First-principles data

According to DFT (r2SCAN), the Zn$_{i}$ defect in TaN [P-6m2] has a QTAIM atomic charge q(Zn) of 0.03 e, a local magnetic moment on Zn of 0 Bohr magnetons, a trace of the relaxation volume tensor of 15.4 Å3, a d$_{min}$(Zn-N) of 1.87 Å and a d$_{min}$(Zn-Ta) of 2.37 Å.
At the DFT (r2SCAN) level, interstitial zinc diffusion in VN [P-6m2] shows a Q$_{B}$(Zn, TS) from Bader charge analysis of 0.71 e, a transition-state zinc magnetic moment of 0.01 Bohr magnetons, a relaxation volume at the saddle point of 19.2 Å3, a nearest zinc-nitrogen distance at the transition state of 1.80 Å and a nearest zinc-vanadium distance at the transition state of 2.05 Å.
At the DFT (r2SCAN) level, an Zn atom dissolved interstitially in amorphous TiSi (relaxed from the largest voids, mean over sites) (remark: a learned potential made the glass) shows an atoms-in-molecules (AIM) charge on Zn at the saddle of the easiest diffusion jump of -0.39 e, a Bader volume of Zn at the saddle point of the lowest-barrier hop of 15.1 Å3, a magnetic moment of Zn at the easiest hop's saddle of 0 Bohr magnetons and a distance from Zn to its nearest atom at the easiest hop's saddle of 2.32 Å.
At the r²SCAN on r²SCAN+rVV10 geometries level, a Zn atom (in C2H5Zn; bonded to C, and to O of the surface) of the adsorbed product of the step O-H* + ZnEt2 → O-ZnEt* + C2H6 on Si$_{0.5}$Ge$_{0.5}$(100) with every Si–Ge dimer saturated by OH (on Si) and H (on Ge), adjacent dimers in a row oppositely oriented (coverage 0.82 per nm²) (remark: one random arrangement of the alloy; the product may have lower forms) shows a ground-state Bader charge of Zn of 0.94 e, a q$_{Bader}$(Zn) with the core hole (hole charge included) of 1.47 e and a number of electrons gained by the adsorbate on core-hole formation from Bader analysis, which overestimates the charge transfer of 0.27.
At the DFT (r2SCAN) level, the V$_{S}$–H$_{i}$ pair in cubic ZnS (charge -1) (remark: the vacancy's electrons may be shared out unevenly) shows a mean Bader charge on 2 Zn atoms at 3.9 Å from the defect centre of 0.94 e and a mean Bader charge on 4 S atoms at 4.3 Å from the defect centre of -0.94 e.
According to DFT (r2SCAN), Zn migration by the interstitial mechanism in NiSi2 [Fm-3m] has a Q$_{B}$(Zn, TS) from Bader charge analysis of 0.24 e, a transition-state zinc magnetic moment of 0.01 Bohr magnetons, a relaxation volume at the saddle point of 19.7 Å3, a nearest zinc-silicon distance at the transition state of 2.29 Å and a nearest zinc-nickel distance at the transition state of 2.37 Å.
At the DFT (r2SCAN) level, an Zn atom dissolved interstitially in amorphous WSi$_{2}$ (relaxed from the largest voids, mean over sites) (remark: a learned potential made the glass) shows a Bader charge of Zn at its equilibrium site of 0.18 e, a V$_{B}$(Zn), relaxed site of 12.5 Å3, a magnetic moment of Zn at rest of 0 Bohr magnetons and a first-neighbour distance of the Zn atom at its local energy minimum of 2.42 Å.
At the r²SCAN on r²SCAN+rVV10 geometries level, a surface Zn atom (bonded to 4 O; 1.1 Å below the adsorbate-free surface's top heavy atom) beside the adsorbed product of the step AlMe2* → AlMe* + Me* (earlier: AlMe3 monomer dissociates at its bond to Me) on bare wurtzite ZnO(10-10) surface (coverage 0.75 per nm²) (remark: the product may have lower forms) shows a ground-state Bader charge of Zn of 1.23 e and a q$_{Bader}$(Zn) with the core hole (hole charge included) of 1.81 e.
At the DFT (r2SCAN) level, zinc diffusion via vacancies in Nb$_{4}$N$_{3}$ [I4/mmm] (on Nb's site, paired with a vacancy of Nb) shows a Q$_{B}$(Zn, TS) from Bader charge analysis of 0.58 e, a transition-state zinc magnetic moment of 0 Bohr magnetons, a relaxation volume at the saddle point of -2.4 Å3, a nearest zinc-nitrogen distance at the transition state of 2.22 Å and a nearest zinc-niobium distance at the transition state of 2.76 Å.
At the DFT (r2SCAN) level, the Zn$_{Hf}$ defect in HfB$_{2}$ [P6/mmm] shows a QTAIM atomic charge q(Zn) of 0.89 e, a local magnetic moment on Zn of 0 Bohr magnetons, a trace of the relaxation volume tensor of -1.5 Å3, a d$_{min}$(Zn-B) of 2.50 Å and a d$_{min}$(Zn-Hf) of 3.11 Å.
At the r²SCAN on r²SCAN+rVV10 geometries level, a Zn atom (in C2H5Zn; bonded to C, and to Ge of the surface) of the adsorbed product of the step Ge-H* + ZnEt2 → Ge-ZnEt* + C2H6 on H-covered Ge(100)-p(2×1) with all dimers doubly occupied (one H per dimer Ge) (coverage 0.78 per nm²) (remark: the product may have lower forms) shows a ground-state Bader charge of Zn of 0.55 e, a q$_{Bader}$(Zn) with the core hole (hole charge included) of 0.90 e and a number of electrons gained by the adsorbate on core-hole formation from Bader analysis, which overestimates the charge transfer of 0.52.
At the DFT (r2SCAN) level, an Zn atom dissolved interstitially in amorphous Ni$_{55}$W$_{45}$ (relaxed from the largest voids, mean over sites) (remark: a learned potential made the glass) shows an atoms-in-molecules (AIM) charge on Zn at the saddle of the easiest diffusion jump of -0.02 e, a Bader volume of Zn at the saddle point of the lowest-barrier hop of 11.6 Å3, a magnetic moment of Zn at the easiest hop's saddle of 0 Bohr magnetons and a distance from Zn to its nearest atom at the easiest hop's saddle of 2.25 Å.